Computed values

Cl replacing Al at the Σ3 (112) symmetric tilt boundary about [1$\bar{1}$0] in Cu3Au-type Al$_{3}$Sc, on an Al site at a distance of 1.1 Å from the grain boundary plane, 1 solute atom per 1.64 nm² of boundary
functional: DFT (r2SCAN)
remark: not checked against measurements
segregation energy relative to a substitutional site in bulk Al$_{3}$Sc (negative = favorable segregation): -1.10 eV